HSE06-D3(BJ)//r²SCAN+rVV10 predicts that the etch step HCl(g) → Cl (on 1 Zr) + H (on 1 O) (HCl splitting its H-Cl bond, starting over Zr and O) on clean m-ZrO₂(1̄11) (simulation cell with a 1.33 nm² cross-section parallel to the surface) (remark: not checked against measurements) has a ΔE from the separated reactants to the product of -2.14 eV. rev-vdW-DF2//r²SCAN+rVV10 predicts that the reaction [C2H5O]* + Mo(CO)6 → [C2H5O]Mo(CO)5* + CO at a full inhibitor layer of ethanol (bound by EtOH → C2H5O* + ½ H2; 5.9 per nm²) on clean Mo(110) (cell footprint 1.54 nm²) (remark: not checked against measurements; the separated products may be too high) has a reaction energy from the separated reactants to the separated products of -0.51 eV. HSE06-D3(BJ)//r²SCAN+rVV10 predicts that the reaction Ru(chd)(CO)3 → Ru(chd)(CO)2* + CO (Ru(chd)(CO)3 = tricarbonyl(1,3-cyclohexadiene)ruthenium) at a full inhibitor layer of trimethoxy(propyl)silane (bound by Si(nPr)(OMe)3 + H* → SiC5H13O2* + CH4O; 2.8 per nm²), less one molecule per cell, on amorphous SiO₂ with 4.1 OH per 100 Å² of surface (cell footprint 1.45 nm²) (remark: not checked against measurements; one patch of a glass that a learned potential made; the slab has a lower form) has a reaction energy before product desorption, relative to the separated reactants of 0.84 eV. HSE06-D3(BJ)//r²SCAN+rVV10 gives the reaction NH3(g) → NH2* + H* (dissociative adsorption; NH2 goes to the Ga atom and H to the N atom) at two bonded surface atoms (bare Ga and bare N) on clean GaN(10-10) (1.32 nm² cell) (remark: not checked against measurements; a state may be no true minimum) a ΔE_rxn from the separated reactants to the product of -2.01 eV.